Calculated properties

At the SevenNet-0+D3(BJ) (machine-learned potential) level, monoclinic ZnMgAs$_{2}$O$_{7}$ in C2/m (C2 ordered phase, 67% dissimilar pairs) (remark: doubtful: the cells may differ in a second way, such as a distortion that only some of them made, so their differences needn't come from the stated change) shows a relative energy taking the C2 atomic ordering with 100% unlike-species pairs as zero of 0.684 meV per atom.